Calculated properties

α-PbO2-type TiO$_2$, Ag-for-Ti substitution (Ag$_{\mathrm{Ti}}$), 12.5% Ag substitution by PBEsol (remark: doubtful: the moment doesn't fit the electron count, so bands are partly filled on this k-mesh) -> cell spin magnetic moment 0.653 μ_B, maximum site-projected spin moment 0.207 μ_B
ZnPVO$_5$ (space group C2/c, monoclinic), neutral antisite P on the vanadium sublattice (P$_{\mathrm{V}}$), 32-atom host supercell by HISS (remark: doubtful: the cell's symmetry or starting geometry may have kept it from a lower structure) -> calculated largest energy gap near the Fermi level 2.868 eV, calculated energy of the lowest unoccupied state relative to the highest occupied state 2.868 eV
Ir$_2$CuZn (space group P4mm, tetragonal), (110) face, film thickness 5.7 Å by r2SCAN -> surface energy γ 2.38 J/m²
Rh$_3$Ge$_2$ (space group P-3m1, trigonal), Al-for-Ge substitution (Al$_{\mathrm{Ge}}$), 1/12 substitution by HSE06 (remark: doubtful) -> mean density of states in a window of roughly ±0.4 eV centred on E$_F$ 0.263 states/eV per atom